Computed values

crystal  space group  theory  remark  ΔE_mix vs. C2 KAlS2 and C2 KAlSe2 [meV per atom]
KAlSeS  C2  WC  doubtful: the cell and its end members may not have kept one structure  4.409